HSE06 with spin-orbit coupling where it matters, at 300 K gives SnP2S6 [R3] (carriers: electrons) a density of states effective mass for electrons m_de with the HSE06 hybrid functional of 0.49 m₀.

DFT-HSE06 predicts that delafossite AgInO₂ [R3̄m] has a density of states effective mass for electrons m_de with the HSE06 hybrid functional of 0.33 m₀, an electron complexity factor (HSE06) of 1, a minimum eigenvalue of the electron effective mass tensor at the HSE06 level of 0.27 m₀, a m_e* (HSE06, heaviest direction) of 0.37 m₀, an assured electron complexity factor (HSE06) of 1 and an assured DOS mass m_d* for electrons from HSE06 of 0.33 m₀.

HSE06 with spin-orbit coupling where it matters, at 300 K gives NbMo2O6 [P42/mnm] (remark: without spin-orbit coupling) a density of states effective mass for electrons m_de with the HSE06 hybrid functional of 0.79 m₀.

HSE06 with spin-orbit coupling where it matters, at 300 K predicts that MoOF3 [P21/c] (carriers: electrons) (remark: without spin-orbit coupling) has a density of states effective mass for electrons m_de with the HSE06 hybrid functional of 10.88 m₀.